First-principles data

Within r2SCAN meta-GGA, a neutral Ga vacancy (4-fold site) in Ca2Pd4Ga3Sb (space group P-4m2) (30-atom cell, from the pure elements) is found to have a formation energy E_f of 0.70 eV.
Within N12, a neutral Zn vacancy (8-fold site) in SrMg6Zn4 (space group P-6m2) (33-atom cell, from the pure elements) (remark: doubtful: it includes the strain energy of another functional's geometry) is found to have a formation energy E_f of 0.94 eV.